Computed values

[PBE0-D3(BJ)//ωB97X-D3(BJ)] gaseous AsO2H, name: hydridodioxoarsenic (remark: not checked against measurements): vertical ionization potential = 11.71 eV, adiabatic ionisation potential (AIP) = 11.27 eV, vertical EA = 0.81 eV, AEA = 2.14 eV, first VDE of the corresponding monoanion = 2.95 eV
[PBE0-D3(BJ)//ωB97X-D3(BJ)] gaseous Zn(NMe2), name: (dimethylamido)zinc (remark: not checked against measurements): vertical ionization potential = 7.40 eV, adiabatic ionisation potential (AIP) = 7.14 eV, vertical EA = 1.14 eV, AEA = 1.35 eV, first VDE of the corresponding monoanion = 1.53 eV
[B2GP-PLYP-D3(BJ)//ωB97X-D3(BJ)] gaseous GaCl(OEt), name: chloro(ethoxo)gallium (remark: not checked against measurements): vertical ionization potential = 8.59 eV, adiabatic ionisation potential (AIP) = 7.51 eV, vertical EA = 1.91 eV, AEA = 2.66 eV, first VDE of the corresponding monoanion = 3.26 eV
[CCSD(T)//ωB97X-D3(BJ)] gaseous AgCp, name: (cyclopentadienyl)silver (remark: not checked against measurements): vertical ionization potential = 7.55 eV, adiabatic ionisation potential (AIP) = 7.25 eV, vertical EA = 1.20 eV, AEA = 1.31 eV, first VDE of the corresponding monoanion = 1.56 eV
[PBE0-D3(BJ)//ωB97X-D3(BJ)] gaseous GeCl2(NH2), name: amidodichlorogermanium (remark: not checked against measurements): vertical ionization potential = 8.78 eV, adiabatic ionisation potential (AIP) = 7.72 eV, vertical EA = 1.99 eV, AEA = 2.98 eV, first VDE of the corresponding monoanion = 3.87 eV
[B2GP-PLYP-D3(BJ)//ωB97X-D3(BJ)] gaseous GeEtCl2, name: dichloro(ethyl)germanium (remark: not checked against measurements): vertical ionization potential = 8.52 eV, adiabatic ionisation potential (AIP) = 7.50 eV, vertical EA = 1.94 eV, AEA = 2.80 eV, first VDE of the corresponding monoanion = 3.36 eV
[PBE0-D3(BJ)//ωB97X-D3(BJ)] gaseous RhMeF2, name: difluoro(methyl)rhodium (remark: not checked against measurements): vertical ionization potential = 10.03 eV, adiabatic ionisation potential (AIP) = 9.83 eV, vertical EA = 2.33 eV, AEA = 2.57 eV, first VDE of the corresponding monoanion = 2.84 eV
[B2GP-PLYP-D3(BJ)//ωB97X-D3(BJ)] gaseous InH2(OMe), name: dihydrido(methoxo)indium (remark: not checked against measurements): vertical ionization potential = 9.66 eV, adiabatic ionisation potential (AIP) = 8.82 eV, vertical EA = 0.07 eV, AEA = 0.62 eV, first VDE of the corresponding monoanion = 1.47 eV